{"compound": "TaBSe3", "space_group": "P3m1", "method": "r²SCAN+rVV10", "magnetic moment per atom [μ_B/atom]": 0.00}
{"compound": "rhombohedral ordered Zr0.5Ti0.5N", "space_group": "R-3m", "method": "DFT (PBEsol)", "magnetic moment per atom [μ_B/atom]": 0.00}
{"compound": "tetragonal Be9Sb2SiTe8", "space_group": "P-4m2", "method": "r²SCAN+rVV10", "magnetic moment per atom [μ_B/atom]": 0.00}
{"compound": "hexagonal AgPt2", "space_group": "P6_3/mmc", "method": "r2SCAN meta-GGA", "magnetic moment per atom [μ_B/atom]": 0.00}
{"compound": "tetragonal Sn2Cu2La", "space_group": "P4/nmm", "method": "r2SCAN meta-GGA", "magnetic moment per atom [μ_B/atom]": 0.00}
{"compound": "tetragonal VTa2O6", "space_group": "P4_2/mnm", "method": "r²SCAN+U", "magnetic moment per atom [μ_B/atom]": 0.00}
{"compound": "HfZrOs2", "space_group": "P4/mmm", "method": "r2SCAN meta-GGA", "magnetic moment per atom [μ_B/atom]": 0.00}
{"compound": "orthorhombic Al3Ti2Ge", "space_group": "Amm2", "method": "r2SCAN meta-GGA", "magnetic moment per atom [μ_B/atom]": 0.00}
{"compound": "trigonal Ta2Ti", "space_group": "P-3m1", "method": "r²SCAN+rVV10", "magnetic moment per atom [μ_B/atom]": 0.00}
{"compound": "tetragonal PtSrH4", "space_group": "P4/mmm", "method": "r²SCAN+rVV10", "magnetic moment per atom [μ_B/atom]": 0.00}
{"compound": "orthorhombic TiGeO4", "space_group": "P2_12_12", "method": "r²SCAN+rVV10", "magnetic moment per atom [μ_B/atom]": 0.00}
{"compound": "rhombohedral Sn2SbSe", "space_group": "R-3m", "method": "r2SCAN meta-GGA", "magnetic moment per atom [μ_B/atom]": 0.00}
{"compound": "rhombohedral Li2HfC3N6", "space_group": "R-3c", "method": "r²SCANh", "magnetic moment per atom [μ_B/atom]": 0.00}
{"compound": "tetragonal Ge2SiO6", "space_group": "P4_2/mnm", "method": "HSE06 hybrid DFT", "magnetic moment per atom [μ_B/atom]": 0.00}
{"compound": "orthorhombic Al3Si2", "space_group": "Pmma", "method": "DFT (PBEsol)", "magnetic moment per atom [μ_B/atom]": 0.00}
{"compound": "rhombohedral CoBe4CuO6", "space_group": "R3m", "method": "r²SCAN+U", "magnetic moment per atom [μ_B/atom]": 0.00}